Calculated properties

When Ba3LaInO6 [R-3c] is calculated with DFT (r2SCAN), the highest infrared-active longitudinal optical mode frequency is 500 1/cm.
We ran HSE06 with spin–orbit coupling on germanium ditelluride [I-42d] and found that its σ/τ at zero doping and T = 300 K is 9.7e-06 ×10¹⁸ per Ω m s, its σ/τ at zero doping and T = 600 K is 0.0099 ×10¹⁸ per Ω m s and its σ/τ at zero doping and T = 900 K is 0.14 ×10¹⁸ per Ω m s.
We ran DFT (r2SCAN) on Nd2WO6 [P212121] and found that its elastic stiffness constant C44 is 51.4 GPa, its elastic stiffness constant C55 is 57.3 GPa and its elastic stiffness constant C66 is 65.6 GPa.
We ran r2SCAN with spin–orbit coupling on holes in In3AsP2 [Cc] (remark: The undoped crystal's own electrons and holes change the coefficient by 10 μV/K or more up to 10¹⁸ per cm³ at 900 K, and the second set's often at heavier doping and lower temperature too. Those values hang on the gap, and on giving electrons and holes the same relaxation time. r2SCAN usually makes a gap too narrow. HSE06 gives these bands a gap of 1.02 eV) and found that its maximum power factor per unit relaxation time (PF/τ) for Seebeck magnitudes ≥ 100 μV/K at room temperature is 9.4 ×10¹⁰ W/(m K² s).
When GdFeO3-type YTiO3 is calculated with r2SCAN+U, the vibrational Helmholtz energy A_vib at 50 K is 63 meV/atom, the vibrational Helmholtz energy A_vib at 100 K is 62 meV/atom, the vibrational Helmholtz energy A_vib at 200 K is 54 meV/atom, the vibrational Helmholtz energy A_vib at 298 K is 38 meV/atom, the vibrational Helmholtz energy A_vib at 600 K is -47 meV/atom and the vibrational Helmholtz energy A_vib at 1000 K is -216 meV/atom.
We ran DFT (r2SCAN) on barium vanadium sulfide [Cc] and found that its NN V–S separation is 2.14 Å and its NN Ba–S separation is 3.23 Å.
When RuGa2 [Fddd] (at 600 K) is calculated with DFT (r2SCAN), the a-axis lattice thermal conductivity is 3.1 W m⁻¹ K⁻¹, the b-direction phonon thermal conductivity kph is 2.9 W m⁻¹ K⁻¹ and the lattice part of the thermal conductivity along c is 5.2 W m⁻¹ K⁻¹.
When BiSnSbO6 [P-31c] is calculated with DFT (r2SCAN), the energy above hull (E_hull) is 29 meV/atom, the atomization energy per atom is 4.40 eV atom⁻¹, the density is 7.34 g/cm^3 and the ΔHf (incl. SOC) is -1.536 eV atom⁻¹.
When CsCr5S8 [C2/m] is calculated with r2SCAN and HSE06, the highest infrared-active longitudinal optical mode frequency is 388 1/cm.
When CoPd2F9 [C2] is calculated with r2SCAN+U (remark: has imaginary modes; without LO-TO splitting), the highest Γ-point phonon frequency is 569 1/cm.
When conduction electrons in Cs3PtH5 [P4/mbm] is calculated with r2SCAN with spin–orbit coupling, the thermopower at 900 K for a doping level of 1e+18 cm⁻³ is -681 μV/K, the thermopower at 900 K for a doping level of 1e+19 cm⁻³ is -483 μV/K, the thermopower at 900 K for a doping level of 1e+20 cm⁻³ is -287 μV/K and the thermopower at 900 K for a doping level of 1e+21 cm⁻³ is -107 μV/K.
When RbSO4F [P-1] is calculated with hybrid DFT (HSE06), the electronic dielectric constant is 2.22, the index of refraction is 1.49, the birefringence is 0.110, the below-gap reflectance is 0.039 and the optical polarizability is 7.44 Å³ per formula unit.